{"compound": "gas-phase reaction CF4 → CF3 + F", "method": "RPBE//PBE0-D3(BJ)", "reaction enthalpy at 298 K [kJ mol⁻¹]": 502.3}